Computed values

## wurtzite AlAs (P63mc), (10-10) slab, 10.4 Å thin film
r2SCAN+D4 results
remark: doubtful: it includes the strain energy of another functional's geometry
surface energy: 0.86 J/m²

## MnS2 (Fd-3m), (001) slab, 4.7 Å thin film
PBEsol results
surface energy: 0.53 J/m²